We ran PBE0-D3(BJ) on the gas-phase reaction RuOF2 → RuF2 + O (remark: not checked against measurements; a ground state's spin is unsure; spin-orbit coupling is treated only roughly) and found that its enthalpy change for the reaction at 298 K is 388.2 kJ mol⁻¹ and its ΔS at 298 K and 1 bar is 126 J/(mol K).
When the gas-phase reaction Ru(chd)(CO)2 + Si(OH)(NH2)3 → RuH(OSi(NH2)3)(chd)(CO)2 (second reactant: a molecular model of a silanol on nitride; surface modeled: silicon nitride; chd: 1,3-cyclohexadiene) is calculated with PW6B95-D3(BJ)//ωB97X-D3(BJ) (remark: not checked against measurements; the new group bends back onto the metal, which a surface may not allow), the molar reaction enthalpy ΔrH at T = 298 K is -36.0 kJ mol⁻¹.
When the gas-phase reaction SiH3Me → SiH2 + CH4 is calculated with r2SCAN-D4//PBE0-D3(BJ), the ΔH(298 K) of reaction is 239.8 kJ mol⁻¹.
We ran r2SCAN-D4//PBE0-D3(BJ) on the gas-phase reaction Si2H6 + H2O → SiH3(OH) + SiH4 (remark: not checked against measurements) and found that its ΔH(298 K) of reaction is -78.2 kJ mol⁻¹.